Simulation summary

BaMg<sub>2</sub>Pt<sub>2</sub> (I4/mmm) by r²SCAN -> magnetization M 0.0 Bohr magnetons per atom
BaLuPt (P4/nmm), (001) surface by r2SCAN+rVV10 -> E<sub>surf</sub> 0.4 J/m2
Sc2Pd2Pb (P4/mbm) by GGA-PBEsol -> mass density 8.92 g/cm^3, electronic DOS g(E<sub>F</sub>) 0.58 per eV per atom
(01-12) aluminum antimonate surface (R32) by r2SCAN+rVV10 -> IP from the functional used for the slab 8.85 eV, E<sub>vac</sub> − E<sub>CBM</sub> with the slab's XC functional 6.31 eV
(1 1 0) ZrAu<sub>2</sub>Hg surface (Fm-3m) by r²SCAN -> electron work function 4.5 eV
(1 1 2) LaPt<sub>2</sub>P<sub>2</sub> surface (P4/nmm) by learned potential, on a structure that it relaxed and DFT didn't -> H adsorption energy from a machine-learned potential (geometry optimized with that potential, not DFT) -0.28 eV, CH<sub>3</sub> adsorption energy from a machine learning potential (structure relaxed with that potential, not DFT) 0.15 eV, MLIP-predicted ΔE_H* − ΔE_CH<sub>3</sub>* on a structure relaxed with the MLIP only -0.43 eV
CaPtAlSi<sub>2</sub> (I4mm) by r²SCAN -> mass density 5.74 g/cm^3, energy of cohesion 4.80 eV atom⁻¹, electronic DOS g(E<sub>F</sub>) 0.27 per eV per atom
zinc phosphate (P-1), element: Zn by a learned potential, harmonic, on a structure that the potential relaxed and DFT didn't -> lowest Γ-point optical phonon frequency from a machine-learned potential (negative if imaginary) 38 cm⁻¹, highest zone-centre mode wavenumber from an ML force field neglecting LO/TO splitting 1099 cm⁻¹, MLIP-predicted frequency of the softest cell-doubling mode (negative for an unstable mode) -35 cm⁻¹, wavenumber of the largest imaginary mode from a machine-learned force field (written as negative, 0 if absent) -35 cm⁻¹, highest phonon wavenumber calculated with a machine-learning force field 1204 cm⁻¹
NaLuO<sub>2</sub> (C2/m) by r²SCAN -> formation energy from the elements -3.1 eV atom⁻¹
NaRu6P4 (P-6m2) by r²SCAN -> mass density 8.31 g/cm^3, energy above the convex hull of competing phases 35 meV per atom, energy of cohesion 5.30 eV atom⁻¹, electronic DOS g(E<sub>F</sub>) 0.45 per eV per atom
LiRhO<sub>2</sub> (I4<sub>1</sub>/amd) by r2SCAN+rVV10 -> formation energy from the elements -1.4 eV atom⁻¹
Si: silicon with 1 Al and 1 F added, in charge state +1, structure dd8a9e by our DFT code (PBEsol) -> energy difference ΔE with respect to the starting configuration 0.18 eV
SnSe:Ag (35% SnS, [Ag] = 10^17 cm⁻³, growth temperature 360 °C, anion share 1) by VASP (PBEsol with hybrid band edges) (remark: in holes, at the solubility limit) -> log10 of the doping limit per cubic centimeter 18.70
KBaNiF<sub>7</sub> (P2<sub>1</sub>/m) by r2SCAN+U -> magnetization M 0.0 Bohr magnetons per atom
anhydrite II (calcium sulfate) by r2SCAN+rVV10 -> formation energy from the elements -2.4 eV atom⁻¹ [experiment: formation enthalpy = -1432.7 kJ/mol (298 K)]
(1 1 3) CuZnS<sub>2</sub> surface (P-4m2) by r²SCAN -> E<sub>surf</sub> 0.6 J/m2
NaVO<sub>2</sub>(OH)<sub>2</sub> (Pbcn) by r²SCAN -> mass density 2.57 g/cm^3, energy above the convex hull of competing phases 64 meV per atom, energy of cohesion 4.61 eV atom⁻¹
La<sub>2</sub>Pt<sub>2</sub>In (P4/mbm) by r²SCAN -> atomic volume 25 Å3/atom
Ca<sub>2</sub>Ga<sub>2</sub>Se<sub>2</sub>S<sub>3</sub> (P-3m1) by optB86b-vdW -> calculated electronic band gap 0.8 eV
crystal of GaP grown at anion share 0.3 and a temperature of 1000 °C, with beryllium doping of 10^17.3 per cm³ by our DFT code (r2SCAN) (remark: an upper limit) -> log10(compensating charge concentration [cm^-3]) 12
TiNiPt<sub>2</sub> (I4/mmm) by GGA-PBE -> mass density 14.43 g/cm^3, energy above the convex hull of competing phases -29 meV per atom, energy of cohesion 6.04 eV atom⁻¹, electronic DOS g(E<sub>F</sub>) 0.60 per eV per atom
Ba<sub>2</sub>Ca(O<sub>2</sub>)<sub>3</sub> (C2/c) by HSE -> calculated electronic band gap 3.9 eV
InTiAsO<sub>6</sub> (P312), compare: mixture by RPBE against the same mixture -> energy above the competing-phase mixture (RPBE) 77 meV per atom
F at a three-coordinated site adjacent to Ti in HfO<sub>2</sub> (Δμ(O) = −3 eV) by VASP (PBEsol, Makov-Payne) (remark: Fermi level 2 eV below the conduction edge) -> formation energy -0.683 eV